{"formula": "m-ZrO2", "case": "Sr–Ta defect pair (Sr_Zr–Ta_Zr), charge -2, spin 1/2, about C1 symmetry, nucleus: O with 1 Ta at 1.95 Å, 1 Zr at 1.98 Å and 1 Sr at 2.29 Å, 1.95 Å from the atom with the most spin", "xc": "PBEsol on HSE06 geometries", "isotropic ¹⁷O hyperfine constant A_iso [MHz]": 0.84, "¹⁷O dipolar hyperfine coupling T (A∥ = a_iso + 2T) [MHz]": -1.26, "¹⁷O quadrupolar coupling constant CQ [MHz]": 2.18, "spin-up minus spin-down electron count in the atom's Voronoi cell [electrons]": 0.013}
{"formula": "alpha-quartz SiO2", "sg": "P3221", "case": "Mg on Si's site next to interstitial Li, charge +1, spin 1, about C2 symmetry, nucleus: O with 1 Si at 1.68 Å and 1 Mg at 1.96 Å, with the most spin, mean of 2 alike", "xc": "r2SCAN on HSE06 geometries", "remark": "the ground state is unsure; in a test radical the isotropic part was over 25% off the all-electron value", "isotropic ¹⁷O hyperfine constant A_iso [MHz]": -43.7, "¹⁷O dipolar hyperfine coupling T (A∥ = a_iso + 2T) [MHz]": -58.9}
{"formula": "α-Al2O3", "sg": "R-3c, no. 167", "case": "Ge–La defect pair (Ge_Al–La_Al), charge +2, spin 1/2, about C1 symmetry, nucleus: O with 4 Al at 1.84 to 1.98 Å, 2.74 Å from the atom with the most spin", "xc": "PBEsol on HSE06 geometries", "isotropic ¹⁷O hyperfine constant A_iso [MHz]": -2.52, "¹⁷O dipolar hyperfine coupling T (A∥ = a_iso + 2T) [MHz]": -5.80, "¹⁷O quadrupolar coupling constant CQ [MHz]": 1.96, "spin-up minus spin-down electron count in the atom's Voronoi cell [electrons]": 0.035}
{"formula": "monoclinic HfO2", "sg": "P2_1/c, no. 14", "case": "Lu–Ti defect pair (Lu_Hf–Ti_Hf), charge +2, spin 3/2, about C1 symmetry, nucleus: O with 1 Ti at 2.12 Å and 2 Hf at 2.24 to 2.29 Å, with the most spin", "xc": "PBEsol on HSE06 geometries", "isotropic ¹⁷O hyperfine constant A_iso [MHz]": -8.02, "¹⁷O dipolar hyperfine coupling T (A∥ = a_iso + 2T) [MHz]": -29.0, "¹⁷O quadrupolar coupling constant CQ [MHz]": -8.81, "spin-up minus spin-down electron count in the atom's Voronoi cell [electrons]": 0.615}
{"formula": "beta-Ga2O3", "sg": "C2/m", "case": "Zn on Ga's site next to a vacancy of O, charge 0, spin 1/2, on the O site with 3 Ga at a mean 1.91 Å and the Ga site with 6 O at a mean 2.00 Å, about C1 symmetry, nucleus: O with 3 Ga at 1.88 to 2.03 Å and 1 Zn at 2.16 Å, 4.27 Å from the atom with the most spin", "xc": "DD-PBE0 on HSE06 geometries", "remark": "this charge is never the stable one", "isotropic ¹⁷O hyperfine constant A_iso [MHz]": -17.9, "¹⁷O dipolar hyperfine coupling T (A∥ = a_iso + 2T) [MHz]": -1.98, "¹⁷O quadrupolar coupling constant CQ [MHz]": -3.24, "spin-up minus spin-down electron count in the atom's Voronoi cell [electrons]": 0.014}
{"formula": "HfZrO4", "sg": "Pc", "case": "C on O's site next to Mg on Hf's site, polar orthorhombic phase, Hf and Zr in alternate (001) planes, charge +1, spin 1/2, on the O site with 2 Hf and 1 Zr at a mean 2.11 Å, about C1 symmetry, nucleus: O with 2 Zr at 2.10 to 2.30 Å and 2 Hf at 2.13 to 2.20 Å, 2.61 Å from the atom with the most spin", "xc": "PBEsol on HSE06 geometries", "remark": "this charge is never the stable one", "isotropic ¹⁷O hyperfine constant A_iso [MHz]": -9.87, "¹⁷O dipolar hyperfine coupling T (A∥ = a_iso + 2T) [MHz]": -3.52, "¹⁷O quadrupolar coupling constant CQ [MHz]": -1.16, "spin-up minus spin-down electron count in the atom's Voronoi cell [electrons]": 0.028}
{"formula": "α-quartz GeO2", "sg": "P3121", "case": "Al on Ge's site next to N on O's site, charge 0, spin 1, about C1 symmetry, nucleus: O with 1 Al at 1.71 Å and 1 Ge at 1.72 Å, 2.76 Å from the atom with the most spin", "xc": "PBEsol on HSE06 geometries", "isotropic ¹⁷O hyperfine constant A_iso [MHz]": -4.73, "¹⁷O dipolar hyperfine coupling T (A∥ = a_iso + 2T) [MHz]": -6.81, "¹⁷O quadrupolar coupling constant CQ [MHz]": -5.36, "spin-up minus spin-down electron count in the atom's Voronoi cell [electrons]": 0.087}
{"formula": "zircon-type HfSiO4", "case": "Si–Si defect pair (Si_Hf–Si_Hf), charge -1, spin 1/2, about C1 symmetry, nucleus: O with 2 Si at 1.66 to 1.68 Å and 1 Hf at 2.51 Å, 2.9 Å from the atom with the most spin", "xc": "HSE06", "remark": "this charge is never the stable one", "isotropic ¹⁷O hyperfine constant A_iso [MHz]": -44.6, "¹⁷O dipolar hyperfine coupling T (A∥ = a_iso + 2T) [MHz]": -5.16, "¹⁷O quadrupolar coupling constant CQ [MHz]": -4.64, "EFG asymmetry parameter η": 0.75, "spin-up minus spin-down electron count in the atom's Voronoi cell [electrons]": 0.050, "net s-electron spin within the atom's projector augmented-wave sphere [electrons]": 0.005}